SnMo2S8 (C2/m) by r2SCAN+rVV10 → density of states within about 0.4 eV of the Fermi level 0.396 states/eV per atom
γ-trititanium pentoxide, [010]–[100] shear strain: +4.5% by r2SCAN meta-GGA (remark: doubtful: the average over energy may be far from the value at the Fermi level itself, and can even change the other way) → density of states within about 0.4 eV of the Fermi level 0.677 states/eV per atom
LuCu₂O₄ (I4₁/a, #88), +2% uniaxial strain parallel to [001] by BEEF-vdW → density of states within about 0.4 eV of the Fermi level 0.370 states/eV per atom, spin polarisation near the Fermi level 37.36 %, largest spin moment on one atom 0.246 μB
U₂RuGa₈ (P4/mmm, #123), +0.8% uniaxial strain parallel to [001] by r2SCAN meta-GGA (remark: not the ground state) → density of states within about 0.4 eV of the Fermi level 0.528 states/eV per atom, spin polarisation near the Fermi level 19.72 %
Sc2NiC4 (Ibam) by r2SCAN meta-GGA → density of states within about 0.4 eV of the Fermi level 0.242 states/eV per atom
Ga3B2SbN3As3 (P31m) by r2SCAN meta-GGA → density of states within about 0.4 eV of the Fermi level 0.203 states/eV per atom
Fe₁₂Mn₃Ni (Pm3̄m, #221) by HSE06 hybrid DFT → density of states within about 0.4 eV of the Fermi level 0.405 states/eV per atom, spin polarisation near the Fermi level -38.65 %, largest spin moment on one atom 3.816 μB
Sc₄GeSe₃ (Fmmm, #69) by OFR2 → density of states within about 0.4 eV of the Fermi level 0.427 states/eV per atom
TaVNi₄ (Pmmn, #59) by DFT-LDA → density of states within about 0.4 eV of the Fermi level 0.655 states/eV per atom
Y₄CSeS (Imma, #74) by WC → density of states within about 0.4 eV of the Fermi level 0.563 states/eV per atom
Mn₂FeAl₃ (P4/mmm, #123), biaxially strained by -1% in the (001) plane by GGA-PBEsol → density of states within about 0.4 eV of the Fermi level 0.867 states/eV per atom, largest spin moment on one atom 2.049 μB, magnetocrystalline anisotropy (positive for an easy axis) 0.075 meV/atom, magnetocrystalline anisotropy per volume (positive for an easy axis) 0.999 MJ/m³, orbital moment of the most magnetic element 0.040 μB, mean in-plane stress, positive in tension -2.090 GPa
Ag₄Co₃IrTe₈ (R3̄m, #166), biaxially strained by -3% in the (0001) plane by GGA-PBEsol → density of states within about 0.4 eV of the Fermi level 0.494 states/eV per atom, energy relative to the unstrained cell 14.53 meV/atom, mean in-plane stress, positive in tension -2.895 GPa
WSn₃S₃Se₅ (Pm, #6) by rev-vdW-DF2 → density of states within about 0.4 eV of the Fermi level 0.313 states/eV per atom
TaMo4Se10 (P1), at 3 GPa by TM → density of states within about 0.4 eV of the Fermi level 0.318 states/eV per atom
Zr2FePd (P4/mmm), spins parallel by DFT-LDA → density of states within about 0.4 eV of the Fermi level 0.952 states/eV per atom, spin polarisation near the Fermi level 9.77 %, largest spin moment on one atom 0.687 μB
Mn₂Ru₅RhGa₄ (Cm, #8), biaxially strained by +3% in the (010) plane by r2SCAN meta-GGA (remark: not the ground state) → density of states within about 0.4 eV of the Fermi level 0.629 states/eV per atom, spin polarisation near the Fermi level 35.69 %, largest spin moment on one atom 3.580 μB, energy relative to the unstrained cell 25.03 meV/atom, mean in-plane stress, positive in tension 9.518 GPa